Calculated properties

compound & symmetry & system & functional & remark & result \\
\hline
orthorhombic Ta$_3$N$_5$ & - & rhenium on the tantalum site, 8f site, 6-fold N coordination, ⟨d⟩ = 2.09 Å & r2SCAN with HSE06 band edges & spin-orbit coupling matters here, and is left out; less sure for a partly filled d or f shell; a charge may not be stable & E(0/-) - E$_{VBM}$ 2.00 eV; E$_{CBM}$ - E(0/-) 0.27 eV; E(-/2-) - E$_{VBM}$ 2.18 eV; E$_{CBM}$ - E(-/2-) 0.09 eV \\
interstitial Ag in amorphous ZrSiO$_4$ & - & averaged over the lowest-energy site in each cell & DD-PBE0 on r2SCAN geometries & not checked against measurements; a learned potential made the glass; a charge between them is left out, as it didn't stay on the guest & E(+/-) - E$_{VBM}$ 5.25 eV \\
substitutional N on the O site in amorphous Ga-Zn-O (Ga:Zn = 2:1) & - & site-averaged & HSE06 & a learned potential made the glass; not checked against measurements, and a related check on crystals missed & E(+/-) - E$_{VBM}$ 1.65 eV \\
Sn-substitutional Re in freestanding ML 1T-SnS$_{2}$ & - & - & HSE06 & such values missed their lab check & E(+/0) - E$_{VBM}$ 0.34 eV; E$_{CBM}$ - E(+/0) 2.19 eV; (+1/0) charge transition level relative to the vacuum level -7.11 eV; E(0/-) - E$_{VBM}$ 2.05 eV; E$_{CBM}$ - E(0/-) 0.48 eV; (0/-1) charge transition level relative to the vacuum level -5.40 eV \\
cuprite (Cu$_2$O) & - & rhodium on the copper site & HSE06 & spin-orbit coupling matters here, and is left out; less sure for a partly filled d or f shell & E(+/0) - E$_{VBM}$ 0.43 eV; E$_{CBM}$ - E(+/0) 1.60 eV; E(0/-) - E$_{VBM}$ 1.52 eV; E$_{CBM}$ - E(0/-) 0.51 eV \\
Ti-for-Mo substitution in a suspended 2H Janus MoSSe monolayer & - & - & r2SCAN+rVV10 & such values missed their lab check & E(+/0) - E$_{VBM}$ -0.15 eV; E$_{CBM}$ - E(+/0) 1.81 eV; (+1/0) charge transition level relative to the vacuum level -6.03 eV; E(0/-) - E$_{VBM}$ 0.70 eV; E$_{CBM}$ - E(0/-) 0.97 eV; (0/-1) charge transition level relative to the vacuum level -5.18 eV \\
diamond cubic Si & Fd$\bar{3}$m & complex formed by a substitutional tin impurity and a chlorine interstitial, total magnetic moment 0 μB for q = +1 and 1 μB for q = 0 & HSE06 & the pair isn't bound at some charges; depends on the cell's size & E(+/0) - E$_{VBM}$ 1.09 eV; E$_{CBM}$ - E(+/0) 0.05 eV \\
luzonite Ga$_3$AlAs$_4$ & P$\bar{4}$3m & rhodium on the aluminum site, atomically ordered alloy & DD-RSH-CAM & less sure for a partly filled d or f shell; a charge may not be stable & E(-/2-) - E$_{VBM}$ 1.71 eV; E$_{CBM}$ - E(-/2-) 0.18 eV \\
N adatom on a freestanding 1T-phase SnSe$_2$ monolayer & - & - & HSE06 & depends on the cell's size; the same atoms are lower as another defect; a charge is only barely stable; such values missed their lab check & E(0/-) - E$_{VBM}$ 1.39 eV; E$_{CBM}$ - E(0/-) 0.14 eV; (0/-1) charge transition level relative to the vacuum level -5.19 eV \\
monoclinic ZrO2 & P21/c & Tc on Zr's site, net spin 3 μB at charge 0 and 2 μB at charge -1 & HISS & this method missed its lab check & E(0/-) - E$_{VBM}$ 4.35 eV; E$_{CBM}$ - E(0/-) 1.79 eV \\
substitutional Sb at the B site with an adjacent H adatom in a freestanding h-BN monolayer & - & - & HSE06 & such values missed their lab check & E(+/0) - E$_{VBM}$ 1.60 eV; (+1/0) charge transition level relative to the vacuum level -4.97 eV; E(0/-) - E$_{VBM}$ 4.45 eV; (0/-1) charge transition level relative to the vacuum level -2.12 eV \\
O4 Si1 Zr1 & I4$_1$/amd & erbium on the silicon site & G0W0@r2SCAN + r2SCAN relaxation energies & the carriers may be the host's own; a charge may not be stable; the host's gap may be too narrow; the carriers probably lie mostly on the host's atoms; not converged with the cell's size; not checked against measurements; 4f levels left out & E(3+/2+) - E$_{VBM}$ 0.76 eV \\
rhombohedral LaAlO$_3$ & - & gallium on the lanthanum site & DD-RSH-CAM & r2SCAN misplaces the host's 4f levels; the host's gap may be too wide & E(0/2-) - E$_{VBM}$ 4.15 eV; E$_{CBM}$ - E(0/2-) 2.27 eV \\
Al8 As7 Sb1 & F$\bar{4}$3m & tin on the antimony site, atomically ordered alloy & DD-RSH-CAM & a lower state may be missing; this method missed its lab check & E(+/0) - E$_{VBM}$ 0.13 eV; E$_{CBM}$ - E(+/0) 1.66 eV; E(0/-) - E$_{VBM}$ 0.83 eV; E$_{CBM}$ - E(0/-) 0.96 eV \\
Y$_3$Al$_5$O$_{12}$ garnet & - & iridium on the aluminum site, 16a site, CN = 6 (O), d$_{avg}$ = 1.92 Å & HSE06 & spin-orbit coupling matters here, and is left out; less sure for a partly filled d or f shell; the host's gap may be too narrow & E(2+/+) - E$_{VBM}$ 1.39 eV; E$_{CBM}$ - E(2+/+) 4.89 eV; E(+/0) - E$_{VBM}$ 2.60 eV; E$_{CBM}$ - E(+/0) 3.68 eV \\
orthorhombic Sb$_2$Se$_3$ & - & arsenic interstitial & r2SCAN+rVV10 with HSE06 band edges & a lower state may be missing & E(3+/+) - E$_{VBM}$ 0.73 eV; E$_{CBM}$ - E(3+/+) 0.68 eV; E(+/-) - E$_{VBM}$ 0.78 eV; E$_{CBM}$ - E(+/-) 0.64 eV \\
Ca on Mo's site in free-standing monolayer 2H-MoS2 & - & - & r2SCAN+rVV10 & such values missed their lab check & E(+/0) - E$_{VBM}$ -0.13 eV; E$_{CBM}$ - E(+/0) 1.90 eV; (+1/0) charge transition level relative to the vacuum level -6.29 eV; E(0/-) - E$_{VBM}$ 0.86 eV; E$_{CBM}$ - E(0/-) 0.91 eV; (0/-1) charge transition level relative to the vacuum level -5.30 eV \\
1T-HfS$_2$ & P$\bar{3}$m1 & carbon on the hafnium site & G0W0@r2SCAN + r2SCAN+rVV10 relaxation energies & not converged with the cell's size; not checked against measurements & E(0/2-) - E$_{VBM}$ 1.76 eV \\
beta-Ga$_2$O$_3$ & C2/m & vanadium on the gallium site, Ga site surrounded by 6 O atoms averaging 2.00 Å away, m$_{tot}$(q = +2) = 0 μB, m$_{tot}$(q = +1) = 1 μB, q = +2 not in its ground-state configuration & HSE06 & - & E(2+/+) - E$_{VBM}$ 1.02 eV; E$_{CBM}$ - E(2+/+) 3.19 eV \\
monoclinic HfO$_2$ & P2$_1$/c & complex formed by aluminum on the hafnium site and aluminum on the hafnium site, spin-polarized, total moment 0 μB at charge state 0 and 1 μB at charge state -1, not the lowest-energy structure but a metastable one at charge state -1 & DD-r2SCAN & one charge is never the lowest (negative U) & E(0/-) - E$_{VBM}$ 2.67 eV; E$_{CBM}$ - E(0/-) 3.91 eV \\
zincblende ZnS & F$\bar{4}$3m & rhenium on the zinc site & r2SCAN with HSE06 band edges & spin-orbit coupling matters here, and is left out; less sure for a partly filled d or f shell; a charge may not be stable; an unsure finite-size correction; the host's gap may be too narrow & E(3+/2+) - E$_{VBM}$ 0.26 eV; E$_{CBM}$ - E(3+/2+) 3.11 eV \\
4H-SiC & P63mc & S on C's site next to interstitial F, in its lowest form at each charge & HSE06 & not checked against measurements & E(+/0) - E$_{VBM}$ 2.79 eV; pressure derivative of the (+1/0) level position above the valence-band maximum 2 meV/GPa; pressure coefficient of E$_C$ − ε(+1/0) 0 meV/GPa \\
Mg3CdTe4 & P-43m & interstitial Ti, an ordered alloy & HSE06 & a lower state may be missing; spin-orbit coupling matters here, and is left out; less sure for a partly filled d or f shell; the host's gap may be too narrow; this method missed its lab check & E(2+/+) - E$_{VBM}$ 1.42 eV; E$_{CBM}$ - E(2+/+) 1.33 eV \\
Al3 In1 P4 & P$\bar{4}$3m & gold on the aluminum site, atomically ordered alloy & HSE06 & spin-orbit coupling matters here, and is left out; less sure for a partly filled d or f shell; the host's gap may be too narrow & E(+/0) - E$_{VBM}$ 0.29 eV; E$_{CBM}$ - E(+/0) 2.12 eV; E(0/-) - E$_{VBM}$ 0.91 eV; E$_{CBM}$ - E(0/-) 1.49 eV; E(-/2-) - E$_{VBM}$ 1.42 eV; E$_{CBM}$ - E(-/2-) 0.98 eV \\
substrate-free 1L 2H-WTe$_2$ with one F adatom & - & - & r2SCAN+rVV10 & one charge is never the lowest in HSE06 (negative U); such values missed their lab check & E(+/0) - E$_{VBM}$ 0.25 eV; E$_{CBM}$ - E(+/0) 0.93 eV; (+1/0) charge transition level relative to the vacuum level -4.63 eV; E(0/-) - E$_{VBM}$ 0.36 eV; E$_{CBM}$ - E(0/-) 0.82 eV; (0/-1) charge transition level relative to the vacuum level -4.52 eV \\
rutile GeO$_2$ & - & vanadium on the germanium site, charge-state-specific ground-state geometry & r2SCAN & not checked against measurements & E(+/0) - E$_{VBM}$ 0.39 eV; pressure derivative of the (+1/0) level position above the valence-band maximum 1 meV/GPa; pressure coefficient of E$_C$ − ε(+1/0) 50 meV/GPa \\
hexagonal La2O3 & P-3m1 & Sb on La's site, net spin 1 μB at charge +1 and 0 μB at charge 0 & DD-r2SCAN & one charge is never the lowest (negative U) & E(+/0) - E$_{VBM}$ 2.35 eV; E$_{CBM}$ - E(+/0) 3.68 eV \\
tetragonal BaTiO$_3$ & P4mm & iridium on the titanium site & HSE06 & the perfect host is probably unstable at 0 K; spin-orbit coupling matters here, and is left out; less sure for a partly filled d or f shell; the host's gap is unsure & E(2+/+) - E$_{VBM}$ 1.28 eV; E$_{CBM}$ - E(2+/+) 2.07 eV \\
wurtzite AlN & P6$_3$mc & complex formed by germanium on the aluminum site and a vacant nitrogen site, spin-polarized, total moment 0 μB at charge state 0 and 1 μB at charge state -1, not the lowest-energy structure but a metastable one at charge state 0 & r2SCAN & one charge is never the lowest (negative U); this method missed its lab check & E(0/-) - E$_{VBM}$ 4.07 eV; E$_{CBM}$ - E(0/-) 0.84 eV \\
inverse spinel Zn$_2$SnO$_4$ & P4$_1$22 & barium on the tin site & G0W0@r2SCAN + r2SCAN relaxation energies & the host's gap may be too narrow; the carriers probably lie mostly on the host's atoms; not converged with the cell's size; not checked against measurements & E(-/2-) - E$_{VBM}$ 1.89 eV \\
O3 Pb1 Zr1 & Pbam & strontium on the zirconium site & DD-RSH-CAM & - & E(0/2-) - E$_{VBM}$ 1.07 eV; E$_{CBM}$ - E(0/2-) 3.35 eV \\
sinoite (Si$_2$N$_2$O) & - & oxygen-on-nitrogen antisite, spin-polarized, total moment 0 μB at charge state -1 and 1 μB at charge state -2, not the lowest-energy structure but a metastable one at charge state -2 & r2SCAN & one charge is never the lowest (negative U); one charge would lose its carrier to a band; this method missed its lab check & E(-/2-) - E$_{VBM}$ 5.93 eV; E$_{CBM}$ - E(-/2-) -0.30 eV \\